Calculated properties

PBEsol on HSE06 geometries predicts that the (P_N + Cd_Ga) complex in gallium nitride (GaN) (charge 0, spin 1/2, about Cs symmetry, nucleus: Ga with 4 N at 1.92 to 1.96 Å, 5.04 Å from the atom with the most spin, mean of 2 alike) (remark: rough, as it's sensitive to the k-mesh; the isotropic part lacks core polarization) has an isotropic ⁶⁹Ga hyperfine coupling a of -5.75 MHz and an axial ⁶⁹Ga hyperfine coupling b (A∥ = a + 2b) of 2.35 MHz.